Calculated properties

1. uncoated θ-TaN(0001) whose outermost layer is Ta, ordered monolayer of the thiol C10H5F17S (R-SH → RS* + ½ H2, R = 1H,1H,2H,2H-perfluorodecyl): BEEF-vdW on rev-vdW-DF2 geometries (remark: not checked against measurements; the uncoated surface has a lower, rebuilt form; a small difference, which magnifies errors) ΔE per added molecule (2.69 → 3.36 molecules/nm², ΔE < 0 favorable) -3.6 eV, ΔE per added molecule (3.36 → 3.84 molecules/nm², ΔE < 0 favorable) -3.4 eV
2. bare Rh(111), ordered monolayer of the sulfonic acid C18H38O3S (R-SO3H → RSO3* + ½ H2, R = octadecyl): r2SCAN+rVV10 on rev-vdW-DF2 geometries (remark: not checked against measurements; a small difference, which magnifies errors) ΔE per added molecule (3.22 → 4.02 molecules/nm², ΔE < 0 favorable) -3.8 eV, ΔE per added molecule (4.02 → 4.60 molecules/nm², ΔE < 0 favorable) -2.9 eV